Simulation summary

[rev-vdW-DF2//r²SCAN+rVV10] bare TiN(100), reaction MoO2Cl2 → MoO2Cl* + Cl* at a full inhibitor layer of acetylacetone (enol) (bound by Hacac → C5H7O2* + ½ H2; 3.4 per nm²), 1.78 nm² cell (remark: not checked against measurements; the adsorbed precursor is ionized, so this holds only at about one per cell): activation barrier from the adsorbed state = 1.47 eV
[ωB97M-V//r²SCAN+rVV10] amorphous SiO2 with 4.1 OH per nm², reaction O-H* + Mo(NtBu)2(NMe2)2 → O-Mo(NtBu)(NHtBu)(NMe2)2* (Mo(NtBu)2(NMe2)2 = bis(tert-butylimido)bis(dimethylamido)molybdenum), 1.45 nm² cell (remark: r2SCAN+rVV10 missed its lab check on barriers; a lower path may exist; one patch of a glass that a learned potential made; the adsorbed and transition states count from slightly different forms of the surface; the reference surface relaxed to a lower form; the slab has a lower form): activation barrier from the adsorbed state = 0.16 eV
[HSE06-D3(BJ)//r²SCAN+rVV10] clean (110) surface of InAs, reaction Ga (adatom) + In (top layer) → Ga (top layer) + In (adatom) (an adatom's exchange into the top layer), 1.57 nm² cell (remark: not checked against measurements): energy barrier = 0.98 eV, activation energy of the reverse reaction = 1.30 eV
[r²SCAN+rVV10] otherwise clean Si(001)-(2×1) with rebonded SB step edges, reaction H* + H* → H2(g) (recombinative desorption) at the two atoms of the upper terrace's last dimer (Ge-H and Ge-H), 4.73 nm² cell (remark: this method missed its lab check on barriers; the steps were kept buckled, though a level form with spins is lower in some methods): energy barrier = 1.91 eV
[HSE06-D3(BJ)//r²SCAN+rVV10] clean GaAs(001)-c(4×4)α, reaction Al(CH3)3(g) → Al(CH3)2* + CH3* (dissociative adsorption; Al(CH3)2 goes to the As atom and CH3 to the Ga atom) at the two atoms of one dimer (bare Ga and bare As), the dimer is the middle one of its block, 1.28 nm² cell (remark: r2SCAN+rVV10 missed its lab check on barriers): activation energy from the adsorbed state = 0.02 eV, E_TS relative to separated reactants = -1.09 eV, activation energy of the reverse reaction = 0.39 eV, overall energy barrier (largest rise from any state to a later one) = 0.02 eV
[rev-vdW-DF2//r²SCAN+rVV10] bare (110) face of molybdenum, reaction WF6 → WF5* + F*, 1.12 nm² cell (remark: r2SCAN+rVV10 missed its lab check on barriers; a higher saddle may lie on the way; a lower path may exist; the adsorbed molecule has a nearly broken bond): activation barrier from the adsorbed state = 0.59 eV
[optB88-vdW//r²SCAN+rVV10] bare (111) face of platinum, reaction HfI4 → HfI3* + I*, 1.07 nm² cell (remark: r2SCAN+rVV10 missed its lab check on barriers; its electronic state is in doubt): activation barrier from the adsorbed state = 0.07 eV, E_TS relative to the separated reactants = -3.54 eV
[optB88-vdW//r²SCAN+rVV10] bare W(110), reaction C2H5O* + H2O → EtOH + OH* at a full inhibitor layer of ethanol (bound by EtOH → C2H5O* + ½ H2; 6.7 per nm²), 1.48 nm² cell (remark: r2SCAN+rVV10 missed its lab check on layers' densities and losses; includes a rearrangement of the surface): activation barrier from the adsorbed state = 0.01 eV
[RPBE//r²SCAN+rVV10] hydroxylated MgO(111), with 13.1 bridging OH per nm², reaction O-H* + MoO2Cl2 → O-MoO2Cl* + HCl (first ligand exchange), 0.91 nm² cell (remark: r2SCAN+rVV10 missed its lab check on barriers): activation energy from the adsorbed state = 0.39 eV, E_TS relative to separated reactants = 0.25 eV, reverse activation energy from an intermediate = 0.68 eV, maximum uphill energy along the full pathway through desorption, from any state to any later one = 0.39 eV
[rev-vdW-DF2//r²SCAN+rVV10] clean Si(001)-2x1 with its in-plane lattice constant changed by +1.5%, reaction Sb (second layer) + Si (top layer) → Sb (top layer) + Si (second layer) (direct exchange between the top two layers; the two bonded atoms swap places directly, with no adatom or vacancy to help), 2.44 nm² cell (remark: not checked against measurements; a bare dimer is flat rather than buckled in some state; its electronic state is in doubt; on this stretched face a flat dimer may be lower): energy barrier = 0.88 eV
[r²SCAN+rVV10] H-terminated Si(110), reaction GeCl2(g) + H* → GeHCl2* (insertion in a surface bond) at a surface Si atom, 1.25 nm² cell (remark: not checked against measurements): activation energy from the adsorbed state = 1.25 eV, E_TS relative to separated reactants = 0.73 eV, activation energy of the reverse reaction = 1.67 eV, overall energy barrier (largest rise from any state to a later one) = 1.25 eV
[rev-vdW-DF2//r²SCAN+rVV10] unpassivated monoclinic HfO2(-111) surface, reaction ZrCl4 → ZrCl3* + Cl* (dissociative adsorption), 1.31 nm² cell (remark: r2SCAN+rVV10 missed its lab check on barriers): activation energy from the adsorbed state = 0.45 eV, E_TS relative to separated reactants = -2.44 eV, activation energy of the reverse reaction = 0.18 eV